First-principles data

Task: estimate the PBEsol ΔSCF on r2SCAN+rVV10 geometries result for a C atom (in C5H5; bonded to H and 2 C, and to Si of the surface) of reacted MgCp2 (split into C5H5Mg (on O) and C5H5 (on Si)) on dehydrated amorphous SiO2 surface exposing strained silicon atoms and bearing 1.4 free OH groups per square nanometer (coverage 0.69 per nm²) (remark: its lab check passed, but had no case like this; one small patch, and a learned potential made the glass; the surface is metastable, as it has a lower form; other products may be lower).
Answer: C 1s BE (vs. E_vac of the adsorbate-free surface, one-point calibration to experiment) 290.42 eV